With r2SCAN+rVV10, we obtain for a surface Ga atom (bonded to 3 O, and to N of the adsorbate; 1.8 Å below the adsorbate-free surface's top heavy atom) beside reacted Ta(NMe2)5 (split into C8H24N4Ta (on Ga and O) and C2H6N (on Ga)) on bare a-InGaZnO4 (coverage = 0.86/nm2) (remark: one small patch, and a learned potential made the glass; other products may be lower) a shortest bond length Ga-O of 1.82 Å, a longest bond length Ga-O of 1.92 Å and a bond length Ga-N (to the adsorbate) of 1.93 Å.